DFT results

When Sr2MnSbO6 (I4/m, no. 87) is calculated with Boltzmann equation in r2SCAN+U (remark: without scattering by spins), the ratio of κph along the most conductive direction to that along the least conductive (300 K, Boltzmann equation, r²SCAN+U) is 1.18, the r2SCAN+U BTE phonon thermal conductivity κph in the direction of poorest heat conduction at 300 K is 3.97 W/mK, the r2SCAN+U BTE lattice thermal conductivity κ_lat at 300 K, averaged over x, y and z is 4.45 W/mK and the mean phonon thermal conductivity κph at 300 K and 20 nm grain size calculated using r2SCAN with a Hubbard U correction is 2.44 W/mK.
We ran ensemble Monte Carlo (on r2SCAN's valleys corrected by HSE06) on NaAlTe2 (I4/mcm, no. 140) (remark: with the atoms held under strain) and found that its average electron transit velocity for the first 50 nm traveled in a 100 kV/cm field is 1.30 10⁷ cm/s and its electron drift velocity vd at E = 100 kV/cm is 0.92 10⁷ cm/s.
When the CePdIn4(1 1 2) surface (Cmcm, no. 63) is calculated with r2SCAN, the surface energy γ is 0.81 J/m².
When GaTi3N2 (P63/mmc, no. 194) is calculated with phonons alone in r2SCAN, at 300 K, the electronic mean free path ℓ at T = 300 K from r²SCAN, with any spin–orbit coupling correction included is 2.8 nm and the r2SCAN electron-phonon resistivity at 300 K, SOC-corrected where applicable is 76.57 micro-ohm cm.